Calculated properties

- monoclinic (P21/c) ZrO2 with Ge on 6.25% of the cation sites, clamped to the polar phase's (001) plane at -3% biaxial strain, in its own lowest orientation, one quasi-random Zr30Ge2O64 cell: HSE06 on r2SCAN+rVV10 geometries (remark: not checked against measurements) E_HOMO − E_HOMO(polar Pca2_1 film), anion-aligned 0.04 eV, conduction band edge relative to that of the polar Pca21 film, with levels aligned at the anions -0.30 eV